Simulation summary

| Crystal | Symmetry | Case | Method | Remark | Result |
|---|---|---|---|---|---|
| Zr10Ir3Bi3O2 | P-62m | - | DFT-PBEsol | - | G-modulus 44 GPa; Young modulus 120 GPa |
| AuNdS2 | R-3m, rhombohedral | - | DFT (r2SCAN) | - | ion-clamped dielectric constant (r²SCAN) 5.57 |
| Au4BaRb2 | I-42d, tetragonal | (103) slab | DFT (r2SCAN) | - | surface energy per unit area 0.3 J m-2 |
| BiEr4Sb3 | Pm-3m, cubic | - | DFT (r2SCAN) | - | formation energy -1.3 eV atom⁻¹ |
| LiTlBa2Mg4W2O24P4 | R3, rhombohedral | - | r²SCAN+rVV10 | - | magnetic moment per atom 0.0 μB per atom |
| GdGa | Cmcm | elements: metals | DFT (r2SCAN) | another defect is cheaper | ΔE for the lowest-energy site swap of two unlike atoms 2.81 eV |
| ordered PbHf0.25Ti0.75O3 | R3m, rhombohedral | (10-10) slab | DFT (r2SCAN) | - | surface energy per unit area 0.9 J m-2 |
| ScLuAs2 | P63mc, hexagonal | - | DFT (r2SCAN) | - | computed electronic band gap 0.0 eV |